DFT results

| compound | space group | system | functional | remark | result |
|---|---|---|---|---|---|
| rutile SnO2 | P42/mnm | interstitial Mg, in the lowest form on its migration path | r2SCAN | not checked against measurements | V_rel (q = +2, E_F = VBM) 8.1 Å^3; ΔV_rel (q = +2, E_F = E_C) 25.2 Å^3 |
| extra O atom at an interstitial site in an Ru(0001)/a-Al2O3/Ru(0001) sandwich | - | separation of 1.4 Å from the electrode's top atomic plane facing interface 1, areal concentration 10.5×10¹³ cm⁻² | r2SCAN | one site in one model; includes a wider rearrangement of the stack; not checked against measurements | E_f at the electrode's E_F (O2 molecule reference) -3.12 eV |
| fcc Cu(111) surface with 1 ML of H adsorbed in a (1×1) structure | - | primitive surface mesh | LAK + Boltzmann transport | the same calculation in r2SCAN missed its lab check; the layer's order was imposed; the layer has no moiré or disorder to scatter from | non-specularity 1 − p of electron scattering (0 if specular) 0.203; Δρ·d per surface, thick-film limit 2.38 μΩ cm nm |
| reactant complex of the gas-phase abstraction Cu(iPr-amd) + CH3 → Cu(CH3CH(CH2)NC(CH3)NCH(CH3)CH3) + CH4 | - | doublet; iPr-amd: N,N'-diisopropylacetamidinate | ωB97X-D3(BJ) | - | C–H distance (bond broken in the reaction) 1.10 angstrom; Mayer bond order of the C–H bond broken in the reaction 0.96; carbon–hydrogen distance for the bond that the reaction forms 2.93 angstrom; Mayer bond order of the C–H bond formed in the reaction 0.00 |
| α-cristobalite SiO2(101) surface with 4.9 single silanols/nm² | - | etch step (*O)SiF3 + HCl(g) → *OH + SiClF3(g) (HCl breaking the last Si-O back bond), 1.63 nm² surface cell | rev-vdW-DF2//r2SCAN+rVV10 | r2SCAN+rVV10 missed its lab check on barriers | activation energy from the adsorbed state 1.18 eV; transition state energy E_TS referenced to the free reactants 0.77 eV; reverse activation energy relative to the adsorbed products 0.62 eV |
| BH2Br adsorbed on the Mo (110) facet | - | - | rev-vdW-DF2 | this method missed its lab check; some starts fell apart, so it may be short-lived | ΔE_ads (negative for stable adsorption) -2.94 eV; formation energy relative to BH3(g), HBr(g) and H2(g) -3.79 eV |
| CSL Σ3 asymmetric tilt grain boundary (7 7 -11)/(-5 -5 13), common axis [1-10], in fcc iridium | - | - | r2SCAN | - | radius of the largest interstitial hole, to the nearest nucleus 2.09 angstrom |
| a-InGaZnO4 model prepared by cooling at 270 K/ps | - | O atom (bonded to 1 In, 1 Ga and 1 Zn; 3.80 Å from the defect) at an O vacancy holding one H (charge +1; as H on metal; the missing O was bonded to 2 In, 1 Ga and 1 Zn; nearest metals In at 2.0 Å, Zn at 2.2 Å, In at 2.8 Å, Ga at 3.3 Å and Ga at 3.5 Å) | r2SCAN | not checked against measurements; a learned potential made the glass; includes a lasting rearrangement of the glass; without the cell's charged background, about 0.2 eV higher per unit of positive charge; with the core hole its sign may differ | initial-state oxygen 1s core-electron binding energy minus its mean value in the film without defects -0.10 eV; initial-state O 1s core-level shift (CLS) from the same atom's binding energy in the pristine structure -0.07 eV |
| GaRh5Sc2B2 | P4/mbm | r2SCAN-relaxed structure | r2SCAN+SOC + Boltzmann transport with a constant mean free path | the same calculation in r2SCAN missed its lab check; so anisotropic that a polycrystal's value can lie far from the mean | initial slope dρ_H/dB of the ordinary Hall resistivity for B ∥ a at 295 K (negative if electron-like) 13.5 ×10⁻¹⁰ m³/C; low-field ordinary Hall coefficient R_H at 295 K for B ∥ c 12.6 ×10⁻¹⁰ m³/C; orientationally averaged weak-field ordinary Hall coefficient at 295 K 13.2 ×10⁻¹⁰ m³/C |
| the aqueous cleavage of the Si-O bond of SiF3-OB(OH)2 (a cluster model of borosilicate glass) by HF2⁻ | - | 3 further explicit waters, etchant at 1 mol/L, associative path | LC-ωPBE-D3(BJ)/SMD//B3LYP-D4 | this method missed its lab check | overall free-energy barrier ΔG‡ (25 °C, largest climb from the reactants or any earlier minimum) 23.0 kJ mol⁻¹; lg(k/s⁻¹) per bond from Eyring theory at 25 °C and c(etchant) = 1 mol/L 8.8 |
| gaseous GaMe2(CH2Ph) | - | name: (benzyl)dimethylgallium | PBE0-D3(BJ)//ωB97X-D3(BJ) | - | first vertical ionization energy 7.84 eV |
| Si32C16O48H32 supercell representing OSG (SiCOH) with one CH2 bridge per three oxygen bridges | - | one CO2 molecule, at the bottleneck of one cell, ring of 8 Si, 2 C and 6 O atoms, centered 1.58 Å from the nearest atom of the unperturbed glass, shortest contact O–H 2.32 Å | r2SCAN on r2SCAN+rVV10 geometries | not checked against measurements; the glass is a bond-switching model | activation energy of permeability (peak of the lowest-barrier path across the glass, gas-phase reference) 0.68 eV; E_TS − E_min for diffusion (TS: highest point of the easiest path through the glass, min: lowest-energy site) 0.84 eV |
| H-occupied O vacancy in amorphous In-Zn oxide with In:Zn = 5:1 | - | average of 5 sites, each coordinated by 4 In | HSE06 | a learned potential made the glass; not checked against measurements; in r2SCAN it would probably ionise first at some sites | lowest single-hop barrier from metal-bound H to hydroxyl, charge state +1 1.16 eV |
| amorphous multicomponent oxide with In, Ga and Zn cations in a mole ratio of 1:2:1 | - | O atom (bonded to 2 In and 1 Zn at 1.93 to 2.20 Å), melt-quench model no. 1, without defects | HSE06 on r2SCAN geometries | such values missed their lab check; a learned potential made the glass | NQCC C_Q for ¹⁷O 5.84 MHz |
| adsorbed layer of NH on Si-terminated C54-TiSi2(111) | - | surface cell area 1.36 nm² | rev-vdW-DF2 | the surface itself rearranges | work function at a coverage of 13.2 per nm² 2.78 eV; average Bader charge per adsorbate at a coverage of 13.2 nm⁻² -1.51 e; work function at a coverage of 15.4 per nm² 2.96 eV; average Bader charge per adsorbate at a coverage of 15.4 nm⁻² -1.49 e; work function at a coverage of 16.1 per nm² 2.94 eV; average Bader charge per adsorbate at a coverage of 16.1 nm⁻² -1.48 e |
| titanium mononitride (TiN) | Fm-3m | Ni diffusion via vacancies, substituting for N, as a complex with a vacant N site | PBEsol on r2SCAN geometries | not checked against measurements | impurity–vacancy binding energy (positive if attractive) 0.04 eV |